{"compound": "anatase TiO2 co-doped with 1 Sc and 1 Sb on Ti sites per 16 formula units", "system": "lowest-energy configuration found, zero stress, space group Pm, axes of the ideal anatase cell with a ≤ b", "method": "LDA", "remark": "the same calculation in PBEsol on the r2SCAN+rVV10 structure missed its lab check", "optical permittivity along a": 6.44, "optical permittivity along b": 6.37, "optical permittivity along c": 5.94}